Simulation summary

Within r²SCAN, carbon on the oxygen site with added fluorine near the interface of a-HfO2 on a-InGaZnO4 (0.9 Å into the a-InGaZnO4 from interface 1) (remark: one site in one model; includes a wider rearrangement of the stack; an unsure charge correction; not checked against measurements) is found to have a binding energy versus interstitial F 5.0 Å into amorphous InGaZnO4, positive if bound, n-type limit with EF at the a-InGaZnO4 CBM of 1.39 eV.